Computed values

Formula	Symmetry	System	Theory	Remark	Result	observed
ordered BeCl1.5I0.5	Cm	-	rVV10	-	lowest zone-center optical phonon frequency (negative if imaginary) 57.92 cm-1	-
Al2GaSb3	R3	-	HSE06	-	calculated energy gap 1.10 eV	-
Hf2InS	R3m	-	PBEsol	-	formation energy -0.82 eV/atom	-
Li2PbSe3	Imm2	-	LDA	doubtful: it relaxed to a cell whose proportions differ from the given one's by over 8%; without LO-TO splitting	highest-frequency Γ mode without LO–TO splitting 423 cm-1	-
ordered ZnSe0.25Te0.75	Amm2	-	r2SCAN	-	average volume per atom 27.1 Å³/atom	-
WCo2Ni	P4/mmm	-	PBEsol	without LO-TO splitting	highest-frequency Γ mode without LO–TO splitting 258 cm-1	-
BaGaAl	P4/nmm	-	r2SCAN	-	unit cell dimension a 4.493 angstrom; lattice parameter c 8.282 angstrom; crystallographic density Dx 4.648 g/cm^3; average distance from each atom to its closest neighbor 2.941 angstrom; mean Al–neighbor distance (4 nearest neighbors) 2.730 angstrom	-
Cu4Ni	C2/m	-	PBEsol	doubtful: it relaxed to a cell whose proportions differ from the given one's by over 8%	ρλ along the c-axis 7.884 10⁻¹⁶ Ω m²	-
Ti3AlN4	Pm-3m	-	HSE06	-	average DOS within approximately ±0.4 eV of the Fermi level 0.273 states/eV per atom	-
HfO2	P42/nmc	-	r2SCAN	doubtful: two programs disagree under PBEsol	ε(0) 120.6	HfO2 (phase not stated): static permittivity 25 (gate dielectric)
CsSrInBr6	P312	-	PBEsol	-	bulk elastic modulus 11 GPa	-
Ag2Ga2SeSTe2	C2	biaxial ε∥ = +1%, (001) plane	evGW0@r2SCAN	-	calculated energy gap 1.37 eV	-
Pb3MgZnTe5	R3m	-	HSE06	-	average volume per atom 30.6 Å³/atom	-
Ta3W4Ru	Pmm2	-	r2SCAN	-	crystallographic density Dx 17.25 g/cm^3; average distance from each atom to its closest neighbor 2.614 angstrom; unit cell dimension a 5.086 angstrom; b 5.119 angstrom; lattice parameter c 5.100 angstrom; avg. NN distance at the Ru site (14 neighbors) 2.969 angstrom	-
MnFe2Sn	Fm-3m	-	SevenNet-l3i5 (machine-learned potential)	not the ground state; without LO-TO splitting	highest-frequency Γ mode without LO–TO splitting 235 cm-1	-
Ni9Ga2Ge	P-3m1	-	PBEsol	-	average DOS within approximately ±0.4 eV of the Fermi level 0.954 states/eV per atom; degree of spin polarisation around EF -21.56 %; Voigt–Reuss–Hill shear modulus 88.87 GPa; aggregate Young's modulus Y (VRH) 233.8 GPa; highest zone-center phonon frequency of the computed cell 292.7 cm-1; maximum spin magnetic moment on a single atom 0.213 μ_B	-
Ga2Al3P3As2	R3m	+0.5% biaxial strain in the (0001) plane	MACE-MPA-0 (machine-learned potential)	-	energy relative to the unstrained structure 0.606 meV per atom; avg. in-plane stress (+ = tension) 0.881 GPa	-
Sr2CaAl	P4mm	-	PBEsol	-	average volume per atom 37.7 Å³/atom	-
B4NPAs2	Pm	-	HSE06	-	calculated energy gap 0.85 eV	-
BaPdZnGa	R3m	-	PET-MAD-S 1.6 (machine-learned potential)	-	formation energy -0.57 eV/atom	-
LaRuGeN	P4/nmm	-	HSE06	-	average volume per atom 17.3 Å³/atom	-
LiCu2Si	Fm-3m	at 20 GPa	LDA	without LO-TO splitting	highest-frequency Γ mode without LO–TO splitting 536 cm-1	-
RuPb2	I4/mcm	-	rev-vdW-DF2	-	calculated energy gap 0.00 eV	-
YIrAl	P-62m	-	r2SCAN	-	formation energy -0.99 eV/atom	-